According to r²SCAN, CuPt-ordered Ga2PAs (space group R3m) (at 1.5 GPa) has a lowest zone-center optical phonon frequency (negative if imaginary) of 70.96 1/cm.

According to MACE-MPA-0 (machine-learned potential), Ca3Ni2O6 (space group R-3c) has a lowest zone-center optical phonon frequency (negative if imaginary) of 114.5 1/cm.

At the PET-MAD-S 1.6+D3(BJ) (machine-learned potential) level, C$_{12}$H$_4$F$_4$At$_2$O$_2$ (space group P-1) shows a lowest zone-center optical phonon frequency (negative if imaginary) of 30.21 1/cm.

At the GGA-PBEsol level, Sc$_3$HfAg$_4$ (space group P4/mmm) shows a lowest zone-center optical phonon frequency (negative if imaginary) of 52.78 1/cm.